First-principles data

Calculations on gaseous BiMe (name: methylbismuth) with ωB97M-V//ωB97X-D3(BJ) (remark: not checked against measurements) yield a vertical ionization energy of 7.45 eV, a vertical electron affinity of 0.99 eV, an adiabatic electron affinity of 1.07 eV and an anion vertical detachment energy of 1.05 eV.

With transition-state theory on rev-vdW-DF2//r2SCAN+rVV10, we obtain for the reaction PH2(tBu) → PH2* + tBu* (PH2(tBu) = (tert-butyl)phosphine) on p(2×2) asymmetric-dimer structure of clean Si0.5Ge0.5(100) (A = 1.22 nm², P = 10 Pa) (remark: this method missed its lab check on sticking probabilities; a by-product's leaving isn't counted; a lower path may exist; one random arrangement of the alloy; with estimated vibrations) a log10 of the net rate per site in s⁻¹, ignoring competing reactions (150 °C) of -16.1, a log10 of the net rate per site in s⁻¹, ignoring competing reactions (250 °C) of -10.7, a log10 of the net rate per site in s⁻¹, ignoring competing reactions (350 °C) of -8.5 and a log10 of the net rate per site in s⁻¹, ignoring competing reactions (450 °C) of -7.3.

Calculations on gaseous Zn(SH)⁺ (cation of: (sulfanyl)zinc) with ωB97M-V//ωB97X-D3(BJ) yield a ground-state spin multiplicity of 1.

Calculations on an unsupported (001) thin film of brookite-phase TiO2 with 6 cation layers (indexed with a = 9.2 Å, b = 5.4 Å, c = 5.1 Å, coverage of 5 HF per 50 Å² on each surface) with r2SCAN+rVV10 (remark: not checked against measurements) yield a mean Bader charge of H2O bound to 1 cation (at the surface) of 0.07 e.

With ωB97M-V//ωB97X-D3(BJ), we obtain for the gas-phase dissociation TiF4(NMe3)⁺ (in loosely held pieces) → TiF4⁺ + NMe3 (remark: not checked against measurements) a dissociation energy at 0 K of 6.81 eV.

Calculations on the reaction AlMe3 → C3H8Al* + H* (by C-H scission, on the surface's metal atoms; AlMe3 = trimethylaluminium) on clean TiN(100) (1.16 nm² periodic slab model) with optB88-vdW//r2SCAN+rVV10 (remark: not checked against measurements) yield a reaction energy (from the separated reactants to the adsorbed products) of -0.69 eV.

With PBEsol (partly with r2SCAN force constants) + T-matrix and Boltzmann transport, we obtain for a Ni atom occupying a C lattice site (Ni(C)) in 4H-SiC (4H polytype, Ni displaced from the quasi-cubic C site into a vacancy-interstitial-like configuration, q = +2, defect density 1e20 cm^-3, without phonon-carrier scattering) (remark: the same calculation in r2SCAN missed its lab check on dopants that give free carriers; the defect's scattering is probably a little low; from a small supercell, whose images affect the defect strongly) a mean phonon-defect scattering rate (2 THz) of 1.9 ns⁻¹, a mean phonon-defect scattering rate (3 THz) of 190 ns⁻¹, a mean phonon-defect scattering rate (4 THz) of 50 ns⁻¹, a mean phonon-defect scattering rate (6 THz) of 190 ns⁻¹, a mean phonon-defect scattering rate (8 THz) of 160 ns⁻¹ and a mean phonon-defect scattering rate (12 THz) of 160 ns⁻¹.

Calculations on the reactant complex of the gas-phase protolysis Ti(N(CH3)2)4 + HCOOH → Ti(N(CH3)2)3(HCOO) + HN(CH3)2 (2S+1 = 1) with ωB97M-V//ωB97X-D3(BJ) (remark: not checked against measurements) yield an enthalpy at 298 K relative to the separated reactants of -47.7 kJ/mol.

With DFT-r2SCAN, we obtain for H_i in a-In-Ga-O (In:Ga = 2:1) (180-atom supercell, sample 7) (remark: a learned potential made the glass; not checked against measurements) a mean energy over all O sites, relative to the most stable form found (charge +1) of 0.93 eV and a standard deviation of the energy over all O sites (charge +1) of 0.40 eV.

Calculations on the gas-phase dissociation MoOCl(NEt2) → MoOCl + NEt2 with ωB97M-V//ωB97X-D3(BJ) (remark: not checked against measurements; a ground state's spin is unsure) yield a bond dissociation energy at 0 K of 3.33 eV.

Calculations on the bound H–vacancy pair, with the vacancy on the C site, in Ta2C (P-3m1) (H neighboring 6 Ta, incl. C vacancy formation, μ_H from H2(g), μ_C from pure C) with r2SCAN+rVV10 on rescaled r2SCAN geometries (remark: not checked against measurements) yield a solution energy (without zero-point energy) of 2.91 eV and a solution energy (with zero-point energy from r2SCAN) of 2.89 eV.

Calculations on gaseous Ni(OH)2 (name: dihydroxonickel) with CCSD(T)//ωB97X-D3(BJ) (remark: not checked against measurements) yield a vertical ionization energy of 10.71 eV, an adiabatic ionization energy of 10.38 eV, a vertical electron affinity of 1.56 eV, an adiabatic electron affinity of 1.76 eV and an anion vertical detachment energy of 2.00 eV.

With ωB97M-V//PBE0-D3(BJ), we obtain for the gas-phase reaction AlMe3 → AlMe2 + Me (remark: not checked against measurements) a bond dissociation enthalpy at 298 K of 356.5 kJ/mol, a Gibbs energy of reaction at 298 K and 1 bar of 312 kJ/mol, a Gibbs energy of reaction at 500 K and 1 bar of 280 kJ/mol and a Gibbs energy of reaction at 700 K and 1 bar of 248 kJ/mol.

Calculations on the aqueous reaction CH3C(O)OOH + H14OSi9 (SMILES O[Si]12[SiH2][SiH]3[SiH2][SiH]([SiH2][SiH]1[SiH2]3)[SiH2]2) → CH3COOH + H14O2Si9 (SMILES O[Si]12O[SiH]3[SiH2][SiH]([SiH2][SiH]([SiH2]3)[SiH2]1)[SiH2]2) (non-ionized species at 1 mol·L⁻¹ in pure water, solvent not modeled explicitly) with PBE0-D3(BJ)/SMD//B3LYP-D4 (remark: checked against only a few measurements) yield a Gibbs energy of reaction at 25 °C of -481.5 kJ/mol.

With r2SCAN+rVV10, we obtain for HfCp2Me2 adsorbed on Mo(110), with half a layer of O in threefold hollows (2×1) (coverage 0.89 per nm², reacted: split into HfC11H13 (on O) and CH3 (on Mo), 1 Hf-C bond opened) (remark: not checked against measurements; other products may be lower) a reactive adsorption energy from the gas (negative if exothermic) of -2.30 eV.

With LAK, we obtain for Heusler GaCu2Sc (Fm-3m) (r²SCAN geometry) a mean Fermi velocity of 6.79 ×10⁵ m/s.

Calculations on an O atom (neighbours Zn at 1.90 Å (which has 4 O), Zn at 1.92 Å (4 O), Zn at 1.92 Å (3 O), Zn at 2.08 Å (3 O); 2.48 Å from the defect) with the most spin in its sphere at an O vacancy holding two H (charge +1; as two H on metals; the missing O was bonded to 4 Zn; nearest metals Zn at 1.8 Å, Zn at 2.1 Å, Zn at 2.5 Å, Zn at 2.8 Å and Ga at 3.4 Å) in amorphous oxide with a metal composition of In:Ga:Zn = 1:3:6 with DFT-r2SCAN (remark: a learned potential made the glass; the structure isn't a minimum in HSE06; this form is never the stable one in HSE06) yield a net s spin on the atom (in its PAW sphere) of 0.003 electrons and a net p spin on the atom (in its PAW sphere) of 0.184 electrons.

Calculations on one Br atom on free-standing graphene with a six-atom hole (one ring) whose 6 rim atoms are replaced by N (at the transition state for passing through) with r2SCAN+rVV10 yield a distance from the sheet's mid-plane of 0.00 Å, a Bader charge of Br of 0.18 e, a magnetic moment in the PAW sphere of Br of 0.88 μB, a shortest distance from the guest Br to the sheet's N of 2.84 Å and a largest displacement of an atom of the sheet of 0.03 Å.

Calculations on a vacant N site near the interface of SiO2 on Si3N4 (at a depth of 3.1 Å in amorphous Si3N4 from interface 1, 3-fold coordinated by Si) with DFT-r2SCAN (remark: one site in one model; a nearby site is lower; a lower state of another sort isn't counted; the same calculation in HSE06 missed its lab check) yield an effective correlation energy U (charge -1) of 1.31 eV.

With binary-encounter-Bethe (BEB) theory on Hartree-Fock orbitals with an ωB97M-V threshold, we obtain for gaseous WCp(CO)2(NO) (name: dicarbonyl(cyclopentadienyl)(nitrosyl)tungsten) (remark: not checked against measurements; Hartree-Fock's electronic state may differ from DFT's) a total electron-impact ionization cross section at 8 eV of 0.0673 Å², a total electron-impact ionization cross section at 10 eV of 0.908 Å², a total electron-impact ionization cross section at 12 eV of 2.19 Å², a total electron-impact ionization cross section at 15 eV of 4.09 Å², a total electron-impact ionization cross section at 20 eV of 7.87 Å² and a total electron-impact ionization cross section at 30 eV of 14.8 Å².

With rev-vdW-DF2, we obtain for a single Mo-for-Ru substitution in the uppermost atomic plane of Ru(10-10) a height of Mo above the clean surface's top atoms of 0.04 Å, a displacement of Mo from the lattice site of 0.04 Å, a distance from Mo to the nearest Ru of 2.62 Å, a Bader charge of Mo of 0.60 e and a largest displacement of a host atom of 0.05 Å.

Calculations on gas-phase HCl oxidative addition at the iridium center of [Ir(acac)(CO)] affording [IrH(acac)Cl(CO)] (acac: acetylacetonate) with ωB97X-D3(BJ) yield a reaction entropy at 298 K and 1 bar of -142.1 J/(mol K) and a zero-point contribution to the reaction enthalpy of 8.4 kJ/mol.

With optB88-vdW//rev-vdW-DF2, we obtain for the dissociation of adsorbed AlCl into adsorbed Al and Cl on Ir(111) (remark: this method puts whole depositions too far uphill) a reaction energy (each species adsorbed separately) of 1.09 eV.

With RPBE//rev-vdW-DF2, we obtain for the splitting of Al(C2H5)3I* into Al(C2H5)2I* and C2H5* on the Al3Ta(110) surface with aluminum as the outermost layer (remark: the saddle is mainly another motion than the bond's breaking) an activation barrier from the adsorbed reactant of 0.48 eV.